Computed values

the reaction Al(EtCp)Cl* → Al(EtCp)* + Cl* on Al/Ir-terminated IrAl(110) was studied in harmonic transition-state theory on RPBE//rev-vdW-DF2, where its lg(k_fwd/s⁻¹) at 200 °C equals -4.0, its lg(k_fwd/s⁻¹) at 300 °C equals -1.2, its lg(k_fwd/s⁻¹) at 400 °C equals 0.7 and its log10 of the reverse rate coefficient in s⁻¹ per surface site at 300 °C, for unit coverages of the reacting species equals -1.1.
An In atom (bonded to 6 O; 3.49 Å from the defect) at interstitial H (charge -1; as H on metal; nearest metals In at 1.9 Å, In at 2.0 Å, Ga at 2.8 Å, Ga at 3.0 Å and In at 3.5 Å) in amorphous In-Ga-Zn oxide (In:Ga:Zn = 3:2:1) was studied in LAK on r2SCAN geometries (remark: such values missed their lab check, which had only other elements; a learned potential made the glass; the structure isn't a minimum in HSE06; usually not the lowest form at this charge), where its ¹¹⁵In NQCC (C_Q) equals 133 MHz.
HgIn (space group R-3m) (structure optimized with r2SCAN) was studied in HSE06 + Boltzmann transport with a constant mean free path (remark: the same calculation in r2SCAN missed its lab check), where its n_H(295 K) from the magnitude of the mean Hall coefficient equals 18.4 ×10²² cm⁻³ and its Hall mobility at 295 K divided by the mean free path in nm equals 0.415 cm2/V·s.
Within HSE, a Si atom (bonded to 1 H at 1.73 Å and 4 Si at 2.33 to 2.52 Å; bonded to the added H; 7.4 Å into the Si from the Si/SiO2 interface at the channel's upper face) at interstitial H (charge -1; 7.4 Å into the Si from the Si/SiO2 interface at the channel's lower face) in a stack of film of HfO₂ on SiO₂-covered Si(001) (remark: one small model of the interface) is found to have a ground-state intrinsic atomic orbital (IAO) charge on the silicon atom of 0.07 e.
Within GGA-PBEsol, Si₃N₄ (space group P6₃/m) (beta-Si₃N₄ lattice, stretched by the same strain along two orthogonal axes in (10-10), thickness free to change) is found to have a mean in-plane Cauchy stress at a biaxial strain of 11% of 36.9 GPa, a mean in-plane Cauchy stress at a biaxial strain of 11.5% of 37.5 GPa and a mean in-plane Cauchy stress at a biaxial strain of 11.8% of 37.7 GPa.
Ba-deficient perovskite BaTiO₃ with 1 Ba-site vacancy and 1 Ba-site Ti per 8 f.u. (most stable configuration found, stress-free, Pm symmetry, pseudocubic setting (a ≤ b ≤ c)) was studied in r2SCAN+rVV10 (remark: this method missed its lab check; the cell is polar, so this may be a frozen ferroelectric's response), where its wavenumber of the soft transverse optical phonon polarised along a equals 22 cm⁻¹, its soft phonon frequency for polarization along b equals 187 cm⁻¹, its polar soft-mode frequency ω_SM along c equals 166 cm⁻¹, its a-axis soft-mode contribution normalized to the a-axis ionic dielectric constant equals 0.73, its soft-mode fraction of the ionic dielectric constant along b equals 0.35 and its Δε_soft/ε_ion along c equals 0.23.
parallel bilayer InSe with AbbA BccB stacking (notation starts at the bottom, capitals mark anions, charge added by symmetric dual gating, carriers thermalized at 300 K, structure kept fixed, step is the potential change from the lower vacuum to the upper, each extrapolated to the plane centered between the outermost atoms) was studied in rev-vdW-DF2 (remark: the same calculation in r2SCAN+rVV10 missed its lab check), where its potential step at a hole density of 3×10¹³ cm⁻² equals -9.0 mV, its potential step at a hole density of 1×10¹³ cm⁻² equals -9.3 mV, its potential step at a hole density of 0.3×10¹³ cm⁻² equals -9.5 mV, its built-in potential step without free carriers equals -9.6 mV, its step in electrostatic potential with 0.3×10¹³ excess electrons per cm² equals -10.8 mV and its step in electrostatic potential with 1×10¹³ excess electrons per cm² equals -13.2 mV.
The reaction NH2* + BuSH → SBu* + NH3 (BuSH = butanethiol) on AlN(0001) with a mixed 3:1 NH₂:NH₃ termination, one group on every top Al atom (1.00 nm² supercell, gas pressure 10 Pa) was studied in transition-state theory on r2SCAN+rVV10 (remark: not checked against measurements; the polar slab has an unscreened field), where its Arrhenius activation energy for product desorption into the gas phase at 250 °C equals 0.16 eV, its log10 of the attempt frequency for desorption of the volatile product in s⁻¹ at 250 °C equals 13.7 and its log10[k_des(product) (s⁻¹)] at 250 °C equals 12.1.
Within HSE06 on r2SCAN geometries, an O atom (bonded to 3 In and 1 Zn; 2.98 Å from the defect) at interstitial H (charge +1; as a hydroxyl; nearest metals In at 2.7 Å, Zn at 2.8 Å, In at 2.8 Å, In at 3.1 Å and In at 3.1 Å) in a-InGaZnO₄ obtained at a quenching rate of 270 K ps⁻¹ (remark: such values missed their lab check; a learned potential made the glass; includes a lasting rearrangement of the glass; the sign means little, as η is near 1) is found to have a C_Q(¹⁷O) of -1.90 MHz.
An In atom (bonded to 4 O and 1 H; to 5 O without the defect; 1.95 Å from the defect) at interstitial H (charge -1; as H on metal; nearest metals In at 1.9 Å, In at 1.9 Å, In at 2.4 Å, Zn at 2.7 Å and In at 3.0 Å) in a-In–Ga–Zn–O with cation ratio In:Ga:Zn = 10:1:1 was studied in HSE06 on r2SCAN geometries (remark: such values missed their lab check, which had only other elements; a learned potential made the glass; usually not the lowest form at this charge), where its ¹¹⁵In NQCC (C_Q) equals 316 MHz.
Within transition-state theory on optB88-vdW//r2SCAN+rVV10 (no better than guessing on published processes), the initial uptake of methoxo(methyl)bis(methylcyclopentadienyl)hafnium with no inhibitor on native molybdenum oxide, modeled as amorphous MoO₃ with 4.1 OH groups per nm², compared with amorphous SiO₂ with 4.1 OH groups per nm² (P_prec = 10 Pa) (remark: r2SCAN+rVV10 missed its lab check on sticking probabilities; first steps on ideal surfaces, not a film's selectivity; one patch of a glass that a learned potential made; the reference surface relaxed to a lower form; the slab has a lower form; this approach missed its lab check on selectivity; uptake on oxidised Mo is rough) is found to have a decimal log of the ratio of uptake rates on oxidized Mo and on SiO₂ at 150 °C of 0.0, a decimal log of the ratio of uptake rates on oxidized Mo and on SiO₂ at 250 °C of 0.0 and a decimal log of the ratio of uptake rates on oxidized Mo and on SiO₂ at 350 °C of -0.1.
The etch step (*Ge)2(*GeH)GeH + H2O(g) → (*Ge)2(*GeH)Ge(OH) + H2(g) (H2O replacing H) on Ge(100)-(2×1), with one H on each dimer atom (1.28 nm² cell) was studied in r2SCAN+rVV10, where its Ge-O distance at the transition state (a bond that the reaction forms) equals 2.06 Å, its H-H distance at the transition state (a bond that the reaction forms) equals 1.07 Å, its oxygen–hydrogen separation in the transition state for the bond that breaks equals 1.19 Å, its germanium–hydrogen separation in the transition state for the bond that breaks equals 1.95 Å and its lower bound for the imaginary wavenumber at the transition state equals 1319 cm⁻¹.
orthorhombic Pca2₁ HfO₂ with Ce on 12.5% of cation sites, the dopants ordered in consecutive neighbouring cation planes perpendicular to the polar phase's b axis (Hf₂₈Ce₄O₆₄ periodic cell, no epitaxial constraint, relaxed lattice) was studied in GGA-PBEsol (remark: not checked against measurements), where its average high-frequency dielectric constant ε_∞ equals 5.49.
A Ru interstitial defect in zinc-blende GaAs (space group F-43m) (charge +2, atom: Ga with 4 As at 2.40 to 2.50 Å and 1 Ru at 2.61 Å, 2.6 Å from the defect) was studied in r2SCAN ΔSCF (remark: such values missed their lab check, which had only other elements; one k-point can split like atoms by about 0.3 eV), where its ΔBE(Ga 2p) vs. defect-free bulk equals 0.62 eV, its initial-state contribution to the Ga 2p core-level shift relative to the perfect crystal equals 0.71 eV and its ΔE_B(Ga 2p) due to final-state effects (vs. the pristine host) equals -0.09 eV.
Within RPBE//r2SCAN+rVV10, the reaction NH3(g) → NH2* + H* (dissociative adsorption) at the two atoms of one dimer (bare Ge and bare Ge) on clean Si(001) 2×1 (A = 2.36 nm² per surface cell) (remark: not checked against measurements; the adsorbed state is at another site) is found to have an adsorption energy before reaction (negative if bound) of -1.04 eV.
Within HSE06-D3(BJ)//r2SCAN+rVV10, the reaction RuO3(OH)* + H2 → (RuO3(OH)·H2)* (with its H-H bond parted) on amorphous Al2O3 with 7.2 OH per nm², carrying the product of O-H* + RuO4 → O-RuO3(OH)* (A = 1.11 nm² per cell) (remark: not checked against measurements; one patch of a glass that a learned potential made; the slab has a lower form) is found to have an apparent barrier (transition state vs. separated reactants) of 0.01 eV and an energy of the adsorbed products relative to the separated reactants of -4.53 eV.
Within ωB97M-V//ωB97X-D3(BJ), the gas-phase dissociative ionization e⁻ + IrCp(CO) → IrCp⁺ + CO + 2 e⁻ (remark: not checked against measurements; a ground state's spin is unsure) is found to have a thermodynamic threshold energy at 0 K of 9.15 eV.
A Co-for-Ge substitution in ordered Ge₀.₂₅Si₀.₇₅ (space group P-4m2) (chemically ordered alloy, elemental reservoirs (Δμ_i = 0 for all species)) was studied in HSE (remark: a hybrid suits this metal reservoir poorly; not checked against measurements), where its energy of defect formation with the Fermi level at the gap centre equals 1.94 eV, its equilibrium charge state for a mid-gap Fermi level equals 0.00 e, its E_form at the VBM (q = 0) equals 1.94 eV and its E_form at the VBM (q = -1) equals 2.42 eV.
Within ωB97M-V//ωB97X-D3(BJ), the gas-phase dissociative electron attachment e⁻ + SiF(OMe) → Si(OMe) + F⁻ (remark: not checked against measurements) is found to have a thermodynamic threshold energy at 0 K of 3.25 eV.
Within harmonic transition-state theory on RPBE//rev-vdW-DF2, the reaction CH4* → CH3* + H* on Ir(211) is found to have a log10 of the reverse rate coefficient in s⁻¹ per surface site at 300 °C, for unit coverages of the reacting species of 5.3 and a reactive sticking coefficient at 300 °C (log10) of -5.2.
polar orthorhombic (Pca21) HfO2 with Sr on 3.12% of the cation sites and compensating vacancies on 1.56% of the O sites ((001) film at -2% biaxial strain, one quasi-random Hf31SrO63 cell) was studied in r2SCAN+rVV10 (remark: not checked against measurements), where its ε_r^S (static, mean) equals 19.6, its clamped out-of-plane dielectric constant of the film (static) equals 21.2, its average high-frequency dielectric constant ε_∞ equals 4.70, its κ along the long axis a (static, fixed strain) equals 17.6, its ε_22^S (static) equals 20.1 and its static dielectric tensor component ε_33 at fixed strain, with 3 along the polar axis c equals 21.2.
Within HSE, V_N near the interface of SiO₂ and Si₃N₄, with SiO₂ on top (d = 6.2 Å from interface 2 into a-Si₃N₄, local coordination 3 × Si) (remark: one site in one model; a metastable level; the glass itself may hold the carrier; a nearby site is lower; a lower state of another sort isn't counted; this method missed its lab check) is found to have a defect level (+2/+1) above E_V of a-Si₃N₄ of 0.54 eV, a trap level (+2/+1) below E_C of a-Si₃N₄ of 3.91 eV, a defect level (+2/+1) above E_V of a-SiO₂ of 2.88 eV and a trap level (+2/+1) below E_C of a-SiO₂ of 4.60 eV.
Within vdW-DF2, ruthenocene (RuCp2) on the adsorbate-free Ti(0001) surface (not dissociated, surface concentration 0.84E14 cm-2) (remark: partly dissociated, with a bond stretched by over 18%; at best metastable, as a reacted form is lower in r2SCAN+rVV10) is found to have a minimum Ru-Ti distance between adsorbate Ru and surface Ti of 2.54 Å.
the aqueous hydrolysis of the Si-N bond of Si(NH₂)₂(OH)-NHSiH₃ (Si3N4 cluster model) assisted by ethylenediamine (EDA) (explicit solvation by 3 further H2O, 1 mol dm⁻³ etchant, by an associative mechanism) was studied in ωB97M-V/SMD//B3LYP-D4 (remark: this method missed its lab check), where its E_el(INT3, adduct) − E_el(separated reactants) equals -48.8 kJ/mol, its relative electronic energy of TS4 (Si–N bond breaking, separated reactants set to zero) equals -36.4 kJ/mol and its E_el(product complex) − E_el(separated reactants) equals -81.7 kJ/mol.